{"formula": "Na₃Ba₂SrAsSb₂", "sg": "#38", "xc": "PET-MAD-S 1.6 (machine-learned potential)", "compression modulus [GPa]": 29}
{"formula": "ScV4Ru5", "sg": "P4/mmm", "xc": "MACE-MPA-0 (machine-learned potential)", "lowest optical phonon frequency at Γ (imaginary shown as negative) [cm-1]": 61.93}
{"formula": "Fe₇Ni₃", "case": "(100) surface slab, about 13 Å thick ({110} on the underlying cubic axes), with Co for the outermost Fe", "xc": "r2SCAN", "DOS near EF (about ±0.2 eV) [states/eV per atom]": 0.778, "near-EF spin polarization [%]": -65.04, "maximum site-projected spin moment [μ_B]": 2.947}
{"formula": "SmAu₂Si₂", "sg": "#139", "xc": "r2SCAN", "cell volume per atom [A^3/atom]": 19.1}